tetragonal Ni₂InSn₃ (P4₂/mcm); HSE06 (remark: doubtful: it includes the strain energy of another functional's geometry); energy relative to the Pn-3m order 6.047 meV/atom